{"compound": "InNbS2(11-20) surface", "space_group": "P-6m2, No. 187", "system": "d_slab = 4.9 Å", "method": "PBEsol+DMFT", "theoretical band gap [eV]": 0.0}
{"compound": "AuRbC2(110) surface", "space_group": "P4/mmm, No. 123", "system": "d_slab = 9.5 Å", "method": "DFT-r2SCAN", "theoretical band gap [eV]": 2.2}
{"compound": "Hf6CuTe2", "space_group": "P-62m", "method": "DFT-HSE06", "theoretical band gap [eV]": 0.0}
{"compound": "Rh3Ir7(010) surface", "space_group": "C2/m, No. 12", "system": "d_slab = 7.6 Å", "method": "DFT-r2SCAN", "theoretical band gap [eV]": 0.0}
{"compound": "Al2Pd", "system": "thin (110)-oriented layer, approximately 15 Å thick, with Ga on the outermost Al sites", "method": "DFT-PBEsol", "theoretical band gap [eV]": 0.0}
{"compound": "ScY2Mg", "system": "thin (110)-oriented layer, approximately 7 Å thick, with Ag on the outermost Mg sites", "method": "mBEEF", "theoretical band gap [eV]": 0.0}
{"compound": "AlIrTa(10-10) surface", "space_group": "P-62m, No. 189", "system": "d_slab = 12.8 Å", "method": "DFT-HSE06", "theoretical band gap [eV]": 0.0}
{"compound": "Pb2SBr2", "space_group": "R-3m, No. 166", "method": "r²SCANh", "theoretical band gap [eV]": 2.3}